Sc$_{2}$Mg$_{2}$Hf$_{3}$Al$_{13}$ (P4mm, No. 99)
functional: r²SCAN
mass per unit volume: 4.88 g/cm³
energy of cohesion: 4.26 eV per atom
total density of states (TDOS) at E$_{F}$: 0.345 per eV per atom

Cs$_{2}$CdBr$_{6}$ (P2/m, No. 10)
functional: r2SCAN+rVV10
mass per unit volume: 4.13 g/cm³
energy of cohesion: 2.60 eV per atom

Ba$_{2}$ZnCl$_{6}$ (P2$_{1}$, No. 4)
functional: r2SCAN+rVV10
mass per unit volume: 3.77 g/cm³
ΔE vs. competing phases: 19 meV atom⁻¹
energy of cohesion: 4.03 eV per atom

witherite (barium carbonate) (Pnma, No. 62)
functional: r²SCAN
mass per unit volume: 4.29 g/cm³
ΔE vs. competing phases: -391 meV atom⁻¹
energy of cohesion: 6.09 eV per atom
experiment: density = 4.29 g/cm³ (witherite)

RbInO (C2/m, No. 12)
functional: optB86b-vdW
mass per unit volume: 4.86 g/cm³
ΔE vs. competing phases: -3 meV atom⁻¹

V8C7 (Fm-3m)
functional: r2SCAN+rVV10
mass per unit volume: 5.84 g/cm³
ΔE vs. competing phases: 81 meV atom⁻¹
energy of cohesion: 6.82 eV per atom
total density of states (TDOS) at E$_{F}$: 0.51 per eV per atom
experiment: V8C7 (cubic, P4332): density = 5480 kg/m³, or 5.48 g/cm³

BaNiSn$_{3}$ (I4mm, No. 107)
functional: r2SCAN+rVV10
mass per unit volume: 7.27 g/cm³
energy of cohesion: 4.04 eV per atom
total density of states (TDOS) at E$_{F}$: 0.374 per eV per atom

NaZnAlF$_{6}$ (Imma, No. 74)
functional: r²SCAN
mass per unit volume: 3.06 g/cm³
ΔE vs. competing phases: 41 meV atom⁻¹
energy of cohesion: 4.50 eV per atom

Tl$_{3}$AlTeI$_{4}$ (P1, No. 1)
functional: r2SCAN+rVV10
mass per unit volume: 6.08 g/cm³
ΔE vs. competing phases: 76 meV atom⁻¹
energy of cohesion: 2.75 eV per atom

Ir2ZnB2 (I4/mmm)
functional: r²SCAN
mass per unit volume: 13.54 g/cm³
ΔE vs. competing phases: 97 meV atom⁻¹
energy of cohesion: 5.85 eV per atom
total density of states (TDOS) at E$_{F}$: 0.08 per eV per atom

Nd$_{3}$Ag$_{4}$Si$_{4}$ (Immm, No. 71)
functional: r²SCAN
mass per unit volume: 7.21 g/cm³
ΔE vs. competing phases: 18 meV atom⁻¹
total density of states (TDOS) at E$_{F}$: 0.23 per eV per atom

Sr$_{2}$OI$_{2}$ (Ibam, No. 72)
functional: r²SCAN
mass per unit volume: 4.60 g/cm³
ΔE vs. competing phases: -18 meV atom⁻¹
energy of cohesion: 4.19 eV per atom